ScTiRh2 in P4/mmm
functional: r²SCAN
mean Bader basin volume (Sc): 9.6 Å³
mean Bader basin volume (Ti): 10.1 Å³
mean Bader basin volume (Rh): 21.4 Å³

monoclinic Tm3Co2Ge4 in C2/m
functional: r²SCAN
field gradient Vzz (Co): 4.69 ×10²¹ V/m²
field gradient's asymmetry (Co): 0.96
quadrupole coupling size (Co): 47.6 MHz
highest NQR line (Co): 9.18 MHz